compound	system	functional	remark	molecular adsorption energy (negative if bound) [eV]
TiN(100) (clean surface)	tetrakis(dimethylamido)zirconium adsorbed, 1.16 nm² cell	optB88-vdW//r2SCAN+rVV10	not checked against measurements	-2.96
amorphous SiO2 with 4.1 OH per nm²	bis(2,4-dimethylpentadienyl)ruthenium adsorbed on a full inhibitor layer of (dimethylamino)trimethylsilane (bound by SiMe3(NMe2) + H* → SiC3H9* + C2H7N; 2.8 per nm²), 1.45 nm² cell	HSE06-D3(BJ)//r2SCAN+rVV10	not checked against measurements; one patch of a glass that a learned potential made; the slab has a lower form	-0.65
a-Al2O3 with a surface OH coverage of 7.2 per nm²	C6H6 adsorbed, 1.11 nm² cell	HSE06-D3(BJ)//r2SCAN+rVV10	not checked against measurements; includes a surface proton's move; one patch of a glass that a learned potential made; the slab has a lower form	-0.81
Si0.5Ge0.5(100)-(2×1) slab with one H adsorbed on each atom of the surface dimers	Mo(CO)6 adsorbed, 1.22 nm² cell	rev-vdW-DF2//r2SCAN+rVV10	not checked against measurements; one random arrangement of the alloy	-0.36
clean (111) surface of copper	methanesulfonic acid adsorbed, 0.88 nm² cell	optB88-vdW//r2SCAN+rVV10	not checked against measurements	-0.59
clean (110) surface of tungsten	bis(ethylcyclopentadienyl)ruthenium adsorbed on a full inhibitor layer of ethanol (bound by EtOH → C2H5O* + ½ H2; 6.7 per nm²), less one molecule per cell,, 1.48 nm² cell	r2SCAN+rVV10	not checked against measurements; the reference layer relaxed to a lower form	-0.61
amorphous Si3N4 film surface with NH2 and NH site densities of 4.3 and 4.3 nm⁻², respectively	benzenethiol adsorbed, 1.16 nm² cell	optB88-vdW//r2SCAN+rVV10	not checked against measurements; one patch of a glass that a learned potential made; the slab has a lower form	-0.91
amorphous WO3 with 4.1 OH/nm² (model of the native oxide on W)	bis(ethylcyclopentadienyl)ruthenium adsorbed on a full inhibitor layer of acetic acid (bound by AcOH + OH* → C2H3O2* + H2O; 3.4 per nm²), less one molecule per cell,, 1.46 nm² cell	r2SCAN+rVV10	not checked against measurements; its electronic state is in doubt; one patch of a glass that a learned potential made	-1.00
clean (0001) surface of ruthenium	TiCl4 adsorbed on a full inhibitor layer of acetic acid (bound by AcOH → C2H3O2* + ½ H2; 7.6 per nm²), 1.57 nm² cell	rev-vdW-DF2//r2SCAN+rVV10	not checked against measurements; the adsorbed precursor is ionized, so this holds only at about one per cell	-0.62
clean (110) surface of molybdenum	Mo(CO)6 adsorbed on a full inhibitor layer of butanoic acid (bound by nPrCOOH → C4H7O* + O* + ½ H2; 3.9 per nm²), less one molecule per cell,, 1.54 nm² cell	r2SCAN+rVV10	not checked against measurements; it binds more strongly between the inhibitors	-0.93
hydroxylated m-ZrO2(-111) with 4.5 bridging OH/nm²	tricarbonyl(trimethylenemethane)ruthenium adsorbed on a full inhibitor layer of acetic acid (bound by AcOH + OH* → C2H3O2* + H2O; 4.5 per nm²), 1.33 nm² cell	r2SCAN+rVV10	not checked against measurements	-0.76
Cu2O(100) with 5.6×10¹⁴ cm⁻² bridging OH (copper native oxide model)	H2O adsorbed on a full inhibitor layer of aniline (bound by aniline + OH* → C6H6N* + H2O; 4.2 per nm²), 1.43 nm² cell	optB88-vdW//r2SCAN+rVV10	r2SCAN+rVV10 missed its lab check on layers' densities and losses	-0.42
a-HfO2 with a surface OH coverage of 6.7 per nm²	bis(ethylcyclopentadienyl)ruthenium adsorbed on a full inhibitor layer of (dimethylamino)trimethylsilane (bound by SiMe3(NMe2) + H* → SiC3H9* + C2H7N; 2.5 per nm²), 1.19 nm² cell	r2SCAN+rVV10	not checked against measurements; one patch of a glass that a learned potential made	-0.89
model Ru native oxide: disordered RuO2 overlayer on Ru(0001), 3.8 OH per nm²	butanethiol adsorbed, 1.57 nm² cell	rev-vdW-DF2//r2SCAN+rVV10	not checked against measurements; its electronic state is in doubt; one patch of a glass that a learned potential made	-1.49
(2×1)-reconstructed Si(100) with each dimer capped by one NH2 and one H (NH2 groups all on the same side of the row)	(dimethylamino)trimethylsilane adsorbed, 1.18 nm² cell	HSE06-D3(BJ)//r2SCAN+rVV10	not checked against measurements	-0.61
a-Ta2O5 with a surface OH coverage of 4.7 per nm²	tetrakis(dimethylamido)hafnium adsorbed on a full inhibitor layer of acetic acid (bound by AcOH + OH* → C2H3O2* + H2O; 3.9 per nm²), 1.27 nm² cell	r2SCAN+rVV10	not checked against measurements; one patch of a glass that a learned potential made; the slab has a lower form	-1.20